DFT results

formula; system; method; remark; passivation reaction energy (negative if exothermic) exchanging atoms with N2 molecules and Ge (Fermi level at mid-gap of Si0.25Ge0.75) [eV]
Ge dangling bond (backed by two Ge and one Si) with N in place of the Ge near the interface of SiO2 on relaxed Si0.25Ge0.75(001); 0.5 Å into the Si0.25Ge0.75 from interface 2; HISS; "one site in one model; not checked against measurements"; -0.07